Computed values

compound & space group & case & method & remark & maximum zone-center phonon frequency (no LO-TO splitting) [cm⁻¹] \\
\hline
WNb$_{3}$ & P4/mmm & +0.8% biaxial strain in the (100) plane & PET-OMat-S (machine-learned potential) & without LO-TO splitting & 235 \\
NiAs-type nickel(II) telluride & P6$_{3}$/mmc & - & MACE-MPA-0 (machine-learned potential) & without LO-TO splitting & 195 \\